r2SCAN+U run on Mg4VO5 (C2/c) finished: volume = 9 Å³ per atom
HSEsol run on CsRe2N5 (P321) finished: volume = 19 Å³ per atom